Computed values

## luzonite-type In0.25Ga0.75As
r2SCAN+rVV10 results
mean In Bader volume: 22.2 Å³
mean Ga Bader volume: 16.9 Å³
mean As Bader volume: 29.5 Å³

## CuSSmTe (Pbca, no. 61)
r²SCAN results
mean Sm Bader volume: 18.4 Å³
mean Cu Bader volume: 14.8 Å³
mean Te Bader volume: 32.8 Å³
mean S Bader volume: 25.0 Å³